Task: estimate the r2SCAN with hybrid band edges result for gallium nitride with an a-La0.9Ti0.1O1.55 overlayer (remark: a learned potential made the glass).
Answer: hole barrier height 0.11 eV

Task: estimate the r2SCAN meta-GGA result for YPd3 deposited on In2AsP (001).
Answer: interfacial energy γ 0.32 J m⁻²

Task: estimate the r2SCAN meta-GGA result for Bi substituting for Ge or Si at the NiSi0.5Ge0.5(10-1)/Si0.5Ge0.5(111) interface (0.94×10¹⁴ atoms/cm²) (remark: an idealized interface; this method failed its lab check).
Answer: segregation energy E_seg from the Si0.5Ge0.5 interior -0.92 eV, segregation energy E_seg from the NiSi0.5Ge0.5 interior -0.98 eV and ΔSBH for electrons (doped − undoped) -0.02 eV

Q: What does r2SCAN+rVV10 give for I4/mmm SnF4(001) on I41/a BaMoO4(001)?
A: The work of separation is 0.47 J m⁻², the closest atomic contact across the interface is 2.75 angstrom and the interface dipole is 0.19 eV.